{"compound": "amorphous InGaZnO4", "system": "Ga atom (bonded to 4 O at 1.85 to 1.94 Å), defect-free quenched configuration #1", "method": "LAK on r2SCAN geometries", "remark": "such values missed their lab check; a learned potential made the glass", "quadrupole interaction constant C_Q of the ⁷¹Ga nucleus [MHz]": 23.0}